* Na2ZnGeSeS3 in #8: DFT (r2SCAN) mean Ge-site bond distance (CN = 4) 2.266 Å